Simulation summary

Calculations on Sr2CuTaS5 (Cmc21) with r²SCAN yield a Ta NQCC (absolute value) of 2572 MHz and a highest-frequency Ta NQR line of 551 MHz.